Simulation summary

compound & space group & case & method & remark & result \\
\hline
sublimation Hf2(C6H15NSi)2(NMe2)4(s) → Hf2(C6H15NSi)2(NMe2)4(g) (C6H15NSi has SMILES CC[Si]([N-2])(CC)CC) & - & hypothetical P21/c molecular crystal with 2 formula units in the primitive cell, packing taken from the Ti analog & r2SCAN+rVV10//rev-vdW-DF2 & the same calculation in rev-vdW-DF2 missed its lab check on differences between like compounds & static sublimation energy (no vibrations) 159.3 kJ/mol; sublimation enthalpy at 298 K 157.0 kJ/mol \\
clean m-ZrO$_{2}$($\bar{1}$11) & - & C atom (bonded to 3 H and N; one of 3 alike) of intact adsorbed NMe3, at a coverage of 0.75/nm² & PBEsol ΔSCF on r2SCAN+rVV10 geometries & not checked against measurements & core-level C 1s binding-energy shift (relative to C bonded to 3 H and N in gaseous NMe3) -0.21 eV \\
SiO$_{2}$/Si(111) interface & - & O atom (bonded to 2 Si at 1.64 to 1.66 Å with an angle of 137°; 1.7 Å from the defect's centre; 1.9 Å into the amorphous SiO2 from the interface) at a Si dangling bond (backed by two O and one Si) (charge 0; spin moment 1 μB; 1.4 Å into the amorphous SiO2 from the interface) in a stack & PBEsol ΔSCF on HSE06 geometries & atoms' shifts narrowly missed their lab check; one small model of the interface; the mean of any spin-split line & core-level O 1s binding-energy shift (relative to the mean line inside the amorphous SiO2 without the defect) -0.84 eV \\
rhombohedral BaO$_{3}$Ti & - & Mo interstitial defect & r²SCAN & the spin is unsure; a lower state may be missing; the guest may have taken a host atom's site & unpaired electrons (charge +6) 0.0; unpaired electrons (charge +5) 1; unpaired electrons (charge +4) 2; unpaired electrons (charge +3) 3; local moment on the Mo atom (charge +5, in its PAW sphere) 0.05 μB; local moment on the Mo atom (charge +4, in its PAW sphere) 0.70 μB \\
ceria (CeO$_{2}$) & Fm$\bar{3}$m, No. 225 & Sc dopant on a Ce site, net spin moment: 3 μB for charge +2, 2 μB for charge +1 & r²SCAN & the same atoms are lower as another defect & mass-weighted displacement ΔQ between the charge states (+2/+1) 2.78 amu^½ Å; largest displacement of an atom between the charge states (+2/+1) 0.34 Å \\
Cl in a subsurface interstitial site below the Si-terminated (10$\bar{1}$1) face of MoSi$_{2}$ in its hexagonal form & - & 1.4 Cl nm⁻², minimum-energy subsurface site no deeper than 2.15 Å & rev-vdW-DF2 & this method missed its lab check on pure metals; metastable, as a structure with a displaced host atom lies over 1 eV lower & absorption energy (Cl taken from gaseous HCl minus ½ H2, negative if exothermic) 6.08 eV; energy relative to Cl on the surface 7.38 eV \\
substitutional As impurity at a lattice site 2.3 Å beneath the (10$\bar{1}$1) surface of Ru & - & - & r2SCAN+rVV10 on rescaled rev-vdW-DF2 geometries & the same calculation in rev-vdW-DF2 missed its lab check on pure metals & substitution energy (As taken from gaseous AsH3 minus 3/2 H2, Ru returned to solid Ru) 0.39 eV; segregation energy (from the like site 4.4 Å deep, negative if this site is favored) 0.25 eV \\
Al & Fm$\bar{3}$m, No. 225 & Be diffusing by the vacancy mechanism, occupying the Al lattice site, associated with a missing Al atom & optB86b-vdW on r2SCAN geometries & not checked against measurements & migration barrier (in all three dimensions) 0.43 eV; top of the highest hop in which the guest moves (above the lowest guest-vacancy pair) 0.43 eV; solute-vacancy binding energy (positive if they attract) -0.03 eV \\
monolayer GaSe-type InS on a polar α-In$_{2}$Se$_{3}$-type Ga$_{2}$Se$_{3}$ monolayer & - & polarization away from InS (GaSe prototype), InS on the sixfold surface of the polar layer, 1×1 on 1×1 supercells, polar layer strained to fit & HSE06 on r2SCAN+rVV10 geometries & not checked against measurements & valence band maximum relative to the vacuum above (at 0.25 of the way from Γ to K) -6.714 eV; share of the valence band maximum on layer 1 from the bottom 39 %; share of the valence band maximum on layer 2 from the bottom 61 %; conduction band minimum relative to the vacuum above (at Γ) -5.045 eV; share of the conduction band minimum on layer 1 from the bottom 94 %; share of the conduction band minimum on layer 2 from the bottom 6 % \\
an extra Co atom in amorphous TeO2 & - & charge +2, Fermi level at mid-gap, mean over cells' lowest sites & PBEsol on r2SCAN geometries & not checked against measurements; a learned potential made the glass & solution energy (against bulk Co) 0.51 eV; solution energy (against a free Co atom) -5.31 eV \\
W diffusion along the Σ3 (112)[1-10] symmetric tilt grain boundary in fcc Rh & - & - & r²SCAN & this method missed its lab check & migration barrier of the pair of substitutional W and a vacancy on Rh sites (along [1-10]) 1.41 eV; migration barrier of the pair of substitutional W and a vacancy on Rh sites (along [11-1]) 1.46 eV; migration barrier of the W interstitial or interstitialcy (along [1-10]) 0.82 eV; migration barrier of the W interstitial or interstitialcy (along [11-1]) 0.82 eV \\
zinc-blende GaAs & F-43m & Cu on Ga's site next to N on As's site, charge -2, C3v symmetry, local vibrational mode: the 2nd highest of 2 & PBEsol at r2SCAN's lattice & - & harmonic wavenumber (64-site cell, one k-point) 411 cm-1 \\
alpha-Al$_{2}$O$_{3}$ & - & complex of a C dopant on an Al site and a La dopant on an Al site, ground-state configuration in each charge state & r²SCAN & not checked against measurements & relaxation volume (charge +2, Fermi level at the valence band top) 19.6 Å³; relaxation volume (charge +2, Fermi level at the conduction band bottom) 35.5 Å³ \\
strontium-doped Hf$_{0.5}$Zr$_{0.5}$O$_{2}$, antipolar orthorhombic phase (Pbca), 3.12% of cation sites doped, 1.56% of oxygen sites vacant as compensation & - & +2% biaxial strain relative to the polar phase's (001) plane, lowest-energy orientation for this phase, one Zr$_{16}$Hf$_{15}$SrO$_{63}$ SQS cell & r2SCAN+rVV10 & - & effective coordination number of O 3.3; mean bond length of O 2.148 Å \\
amorphous oxide with a metal composition of In:Ga:Zn = 1:4:1 & - & O atom (bonded to 1 In and 2 Ga at 1.86 to 2.18 Å), pristine structure from quench run 3 & HSE06 on r2SCAN geometries & such values missed their lab check; a learned potential made the glass & quadrupole coupling C_Q of ¹⁷O 4.80 MHz \\
porous organosilicate glass (SiCOH) with two methyl groups to three Si (modelled as Si27C18O45H54) & - & reaction Si-CH3 + HBr → Si-Br + CH4 of one molecule with one Si-CH3 bond, at one 1.84 Å bond picked for a low transition state, with the attacked Si bonded to 3 O and 1 C, and the leaving C to 3 H and 1 Si at angles of 111°, 111° and 112° to the bond & r2SCAN on r2SCAN+rVV10 geometries & the same calculation in r2SCAN+rVV10 missed its lab check on reaction energies; the glass is a bond-switching model & reaction energy (from the free gas and the empty glass, with the by-product removed to the gas, negative if favourable) -1.02 eV \\
amorphous oxide with a metal composition of In:Ga:Zn = 4:1:1 & - & In atom (bonded to 6 O at 2.15 to 2.24 Å), pristine structure from quench run 6 & r²SCAN & such values missed their lab check, which had only other elements; a learned potential made the glass & quadrupole coupling C_Q of ¹¹⁵In 73 MHz; field-gradient asymmetry η 0.83 \\
one C atom replacing Si in the vicinity of the Al$_{2}$O$_{3}$/4H-SiC(0001) interface & - & 1.0 Å into 4H-SiC from interface 1, the Si face (0001) against Al$_{2}$O$_{3}$, site bonded to 3 C + 1 O & r²SCAN & one site in one model; includes a wider rearrangement of the stack; the same calculation in HSE06 missed its lab check & effective correlation energy U (charge +1) 0.04 eV; effective correlation energy U (charge 0) 3.50 eV \\
an O dangling bond (backed by one Al and one H) near the interface of amorphous Al2O3 on monolayer WSe2 & - & 0.9 Å into the amorphous Al2O3 from interface 2, total charge 0, reaction: O-H → bare O + H on a nearby anion & HSE06+D3(BJ) & one path at one site in one model; not checked against measurements & forward barrier 0.96 eV; reverse barrier 0.13 eV; reaction energy (final less initial state) 0.83 eV \\
Ti-O bond scission by aqueous HF$_{2}$⁻ in Ti(OSiH$_{3}$)$_{2}$(OH)-OSiH$_{3}$ (a model cluster for Ti silicate) & - & 3 additional explicit water molecules, 1 M etchant, pathway in which the metal first binds the incoming group & r2SCAN-D4/SMD//B3LYP-D4 & this method missed its lab check; the change with temperature is unreliable; rough, as its top isn't a saddle; the metal has fewer neighbors than in many solids, so may react far more easily than its film; the metal may hold too few waters; ωB97M-V's barriers on metals are below measured ones; forms with a further bridge, which can be much lower, were left out & log10 of the Eyring rate per bond in s⁻¹ (80 °C, 1 mol/L of etchant) 6.4 \\
decomposition of surface-bound CF$_{2}$O to surface-bound CFO and fluorine adatom on Pt(111) & - & - & optB88-vdW//rev-vdW-DF2 & the same calculation in rev-vdW-DF2 missed its lab check & activation barrier from the adsorbed reactant 0.36 eV; energy of the transition state relative to the gas-phase reactant 0.09 eV \\
hydroxylated wz-ZnO(10$\bar{1}$0) surface bearing 3.0 terminal and 3.0 bridging OH plus 3.0 H$_{2}$O per nm² & - & reaction O-H* + WF6 → O-WF5* + HF (first ligand exchange), surface supercell of 1.34 nm² & rev-vdW-DF2//r2SCAN+rVV10 & not checked against measurements & reaction energy (from the separated reactants to the separated products, at the best site found) -0.69 eV \\
(11$\bar{2}$0) face of 4H-SiC, initially bare, after uptake of 1.9 I per square nanometre & - & reaction HI(g) → I(surface) + 1/2 H2(g), cell area 1.07 nm² & HSE06//r2SCAN+rVV10 & r2SCAN+rVV10 missed its lab check on metals & mean reaction energy (from zero up to this coverage) -1.21 eV \\
Fe impurity replacing Hf at the 180° DW on (010) in the polar o-phase (Pca2_1) of Hf$_{0.5}$Zr$_{0.5}$O$_{2}$ & - & Pbca-type DW (tetragonal-mode reversal, no polar-layer shift), alternating (001) cation planes, charge state -1, defect site (0, 0, 0) of the nonpolar parent, 53 Å² of DW per defect, DW migration with O crossing the cation plane & HSE06 on r2SCAN+rVV10 geometries & not checked against measurements & barrier for the same area of wall without the defect 0.849 eV \\
Fe on Ga's site with added H near the interface of Al2O3 on GaN(0001) & - & d = 3.4 Å into GaN, interface 1: Ga-polar GaN(0001)/Al$_{2}$O$_{3}$ & HSE & one site in one model; the passivant doesn't stay bonded at the defect; its depth differs with its charge; not checked against measurements & binding energy (positive if bound) relative to a free H atom (charge +1 before and after) 3.28 eV; binding energy (positive if bound) relative to a free H atom (Fermi level at the VBM of GaN) 3.26 eV \\
Sb$_{2}$Te$_{3}$ & - & Sb knock-on, tetradymite structure, PKA bonded to 6 Te, 140-atom supercell at 0 K, r2SCAN+rVV10 lattice, recoil about 3° off a bond axis, pointing toward that neighbour, 3° from the nearest bond direction, 54° from the c axis, impact parameter 0.1 Å with the Te atom 3.0 Å ahead, single trajectory at 14.3 eV recoil energy & PBEsol on r2SCAN geometries & not checked against measurements & potential energy over the perfect crystal's (at the trajectory's highest frame) 9.05 eV \\
the reaction Cu(hfac)(vtms)* → Cu(vtms)* + hfac* on Al-terminated θ-CuAl2(001) precovered with 13.7 H per nm² & - & 1.83 nm² cell, hfac: hexafluoroacetylacetonate, vtms: vinyltrimethylsilane, SiC5H12 & harmonic transition-state theory on optB88-vdW//rev-vdW-DF2 & the same calculation in rev-vdW-DF2 missed its lab check on clean surfaces' barriers; the surface itself rearranges; the layer rearranges into a higher form than its reference, and a lower one may exist; it may split as it lands; may include a further rebuilding of the surface; may be too fast, as any rise to the separated fragments isn't counted & log10 of the forward rate constant in s⁻¹ (200 °C) 12.5; log10 of the forward rate constant in s⁻¹ (300 °C) 12.5; log10 of the forward rate constant in s⁻¹ (400 °C) 12.5 \\
C & Fd$\bar{3}$m, No. 227 & C vacancy at the 90° Shockley partial dislocation, Burgers vector 1/6⟨112⟩, line along ⟨110⟩, glide plane (111), core structure: glide set, with the double-period reconstruction, one defect per 10.1 Å of line & HSE06 on r2SCAN geometries & not checked against measurements & transition level above the bulk valence band (+1/0, in the bulk) 0.75 eV; transition level above the bulk valence band (0/-1, in the bulk) 2.27 eV; transition level above the bulk valence band (-1/-2, in the bulk) 4.81 eV \\
RhAl & Pm-3m & Ir on Rh's site & optB86b-vdW on r2SCAN geometries & not checked against measurements & solution energy (against bulk Ir and bulk Rh) 0.27 eV \\
wurtzite GaN with 8.33% Li and 16.7% Hf on the cation sublattice & - & zero stress, one Ga$_{36}$Hf$_{8}$Li$_{4}$N$_{48}$ SQS supercell, coherent switching path through the planar layered-hexagonal structure & LDA & not checked against measurements & switching barrier 251.7 meV per formula unit; energy of the reversed state relative to the start, with the dopants left in place 2.4 meV per formula unit; spontaneous polarization (half the charge switched along c) 125.7 μC/cm² \\
tetragonal O$_{3}$SrTi & I4/mcm, No. 140 & vanadium dopant on a Ti site, net spin moment: 0 μB for charge +1, 1 μB for charge 0 & HSE & depends on the cell's size; may include a distortion of the host itself; such energies were too low in their lab check & vertical emission energy if radiative (electron capture at charge +1) 0.23 eV; vertical photoionization energy (electron release from charge 0) 2.55 eV; vertical emission energy if radiative (hole capture at charge 0) 0.80 eV; vertical photoionization energy (hole release from charge +1) 3.13 eV \\
amorphous GaZnO_x (Ga/Zn = 5/1) & - & Ga atom (bonded to 4 O; 3.37 Å from the defect) at an O vacancy (charge +2; the missing O was bonded to 3 Ga; nearest metals Ga at 1.9 Å, Ga at 2.6 Å, Ga at 2.8 Å, Ga at 3.0 Å and Ga at 3.0 Å) & r²SCAN & not checked against measurements; a learned potential made the glass; includes a lasting rearrangement of the glass; without the cell's charged background, about 0.2 eV higher per unit of positive charge; with the core hole its sign may differ & initial-state Ga 1s binding-energy shift (relative to its element's mean in the defect-free film) -0.03 eV; initial-state Ga 1s binding-energy shift (relative to the same atom without the defect) 0.04 eV \\